DFT results

formula  system  method  remark  mean adsorption energy per adsorbate at 0.5 per nm² (negative values mean binding) [eV]  mean adsorption energy per adsorbate at 1.1 per nm² (negative values mean binding) [eV]  mean adsorption energy per adsorbate at 1.6 per nm² (negative values mean binding) [eV]  mean adsorption energy per adsorbate at 2.7 per nm² (negative values mean binding) [eV]  mean adsorption energy per adsorbate at 3.2 per nm² (negative values mean binding) [eV]
an adlayer of cod on Ir(100)  1.86 nm² cell, cod: 1,5-cyclooctadiene  RPBE//rev-vdW-DF2  not checked against measurements  -0.87  -0.80  -0.48  -0.31  -0.02